Simulation summary

[WC] PbMgAg₂Pt₂ (Imm2, orthorhombic): calculated band gap = 0.00 eV
[DFT (PBE)] NiFe, (001) film, about 9 Å thick ({110} on the underlying cubic axes), with Cu for the outermost Fe: density of states within about 0.2 eV of the Fermi level = 1.030 states/eV per atom, spin polarisation near the Fermi level = -66.93 %, largest spin moment on one atom = 2.773 μB